With PBEsol on HSE06 geometries, we obtain for Cr on Ga's site in zinc-blende GaAs [F-43m] (charge -1, spin 2, about Cs symmetry) a sum of As atomic spin populations of 0.04 electrons, a sum of Cr atomic spin populations of 3.70 electrons and a sum of Ga atomic spin populations of 0.26 electrons.
Calculations on As on N's site next to Li on Ga's site in wurtzite GaN [P63mc] (charge +1, spin 1/2, about C1 symmetry) with DFT-HSE06 (remark: a lower, rearranged state exists) yield a sum of As atomic spin populations of 0.41 electrons, a sum of Ga atomic spin populations of 0.14 electrons, a sum of Li atomic spin populations of 0.01 electrons and a sum of N atomic spin populations of 0.45 electrons.